[DFT (LDA)] In2Ga2AlAs5 [Cm], (010) surface, 4.1 Å film: electron affinity = 3.89 eV
[WC] monoclinic Na₄TiSnO₆ [C2]: electron effective mass = 0.73 electron masses
[DFT (LDA)] AgCrS2 [R3m], (11-20) surface, 5.2 Å film (remark: doubtful: it includes the strain energy of another functional's geometry): surface energy = 0.99 J/m²
[DFT-PBE] trigonal ordered Ta₀.₇₅Nb₀.₂₅SiC₂ [P3m1]: formation energy = -0.02 eV per atom
[HSE06@PBE] orthorhombic HPbOBr [Pnma], (100)-oriented surface, 7.3 Å thick film: calculated band gap = 3.88 eV
[PBE+rVV10L] trigonal PtSTe [P3m1], (112̄0)-oriented surface, 9.6 Å thick film (remark: doubtful: it includes the strain energy of another functional's geometry): surface energy = 1.08 J/m²
[DFT-PBE] orthorhombic ZnSiH₆ [Imma], neutral vacant Zn site, 32-atom supercell, elemental reference states: formation energy = 2.72 eV
[DFT (LDA)] GeC [P63/mmc], sheet, 5 layers: calculated smallest direct gap = 0.565 eV
[DFT-r2SCAN] LuAsO4 [I41/amd], neutral As vacancy, 48-atom cell, from the pure elements: formation energy = 9.65 eV
[DFT-PBE] HfNbC2 [Pmmn], (010) surface, 4.6 Å film: surface energy = 1.75 J/m²
[DFT-PBEsol] TaVO5 [Pmn21], (100) surface, 3.8 Å film (remark: doubtful: it includes the strain energy of another functional's geometry): surface energy = 0.58 J/m²
[r2SCAN+rVV10] Ti2NbN3 [I4/mmm], (001) surface, 19.2 Å film (remark: doubtful: it includes the strain energy of another functional's geometry): surface energy = 1.83 J/m²
[DFT (LDA)] hexagonal HfVN₂ [P6̄m2], (112̄0)-oriented surface, 5.3 Å thick film (remark: doubtful: it includes the strain energy of another functional's geometry): surface energy = 1.82 J/m²
[DFT (LDA)] cubic cesium chloride [Pm3̄m], (110)-oriented surface, 11.2 Å thick film: surface energy = 0.24 J/m²
[DFT-PBEsol] monoclinic NbVW₂ [P2/m], Re atom occupying a W lattice site (next to 4 V and 4 W), dopant: Re, 12.5%: density of states within about 0.4 eV of the Fermi level = 0.709 states/eV per atom
[DFT-PBEsol] Hf₃TeSe₂S₃, 2D form: mean distance to the nearest neighbour = 2.584 Å, height between the outermost atoms = 3.831 Å, lattice constant a = 6.359 Å, lattice constant b = 11.07 Å, mean distance from Se to its 3 nearest neighbours = 2.660 Å, mean distance from Te to its 3 nearest neighbours = 2.876 Å
[DFT-PBEsol] orthorhombic ordered Ta₀.₂₅Nb₀.₇₅As₀.₅P₀.₅ [Pmm2], Si atom occupying an As lattice site (next to 4 Nb and 2 Ta), dopant: Si, 12.5%: density of states within about 0.4 eV of the Fermi level = 0.281 states/eV per atom
[GFN1-xTB (tight binding)] trigonal TiPtSe₄ [P3̄m1] (remark: doubtful: it relaxed to a cell whose proportions differ from the given one's by over 8%): density of states within about 0.4 eV of the Fermi level = 0.921 states/eV per atom, elastic constant C11 = 72.47 GPa, elastic constant C12 = 77.78 GPa, elastic constant C13 = 49.16 GPa, elastic constant C33 = 116.8 GPa, elastic constant C44 = -92.10 GPa
[HSE06@PBE] monoclinic WSSe [Cm], 2D form, 2-layer stack (remark: doubtful): electron affinity = 3.49 eV
[DFT-HSE06] monoclinic Sn₂PtSSe₅ [Cm], 2D form, layer number N = 1: calculated band gap = 2.23 eV
[PET-MAD-S 1.6+D3(BJ) (machine-learned potential)] monoclinic In₃TeSeS [Cm], 2D form, layer number N = 1: cleavage energy = 0.28 J/m²
[HSE06@PBE] MgCdS2 [P3m1], (11-20) surface, 4.0 Å film: ionization energy = 7.14 eV
[SevenNet-0 (machine-learned potential)] α-lithium aluminum oxide [R3̄m], neutral F interstitial defect, in-plane biaxial strain of -0.75%, (0001) orientation (pseudocubic {111}), 28-atom simulation cell, elemental phases as reference: formation energy = 1.15 eV
[r2SCAN+D3(BJ)] monoclinic ordered SnS₁.₅Se₀.₅ [Cm], 2D form, 3-layer stack: mean distance to the nearest neighbour = 2.592 Å, height between the outermost atoms = 15.18 Å, mean spacing of the layers = 6.053 Å